Simulation summary

* amorphous Ga-Zn-O (Ga:Zn = 5:1) containing one interstitial O$_{2}$ molecule: DD-PBE0 (remark: a learned potential made the glass; not checked against measurements, and a related check on crystals missed) standard deviation over sites beside voids of the transition level (0/-2) 0.12 eV, standard deviation over sites beside voids of the transition level (0/-1) 0.21 eV, standard deviation over sites beside voids of the transition level (-1/-2) 0.15 eV
* interstitial O$_{2}$ molecule in a-InGaZnO of composition In:Ga:Zn = 2:1:2: HISS (remark: a learned potential made the glass; not checked against measurements, and a related check on crystals missed) standard deviation over sites beside voids of the transition level (0/-2) 0.30 eV, standard deviation over sites beside voids of the transition level (-1/-2) 0.46 eV
* an interstitial O2 molecule in amorphous In-Ga-Zn oxide (In:Ga:Zn = 2:1:3): HSE06 (remark: a learned potential made the glass; not checked against measurements, and a related check on crystals missed) standard deviation over sites beside voids of the transition level (0/-1) 0.30 eV, standard deviation over sites beside voids of the transition level (-1/-2) 0.34 eV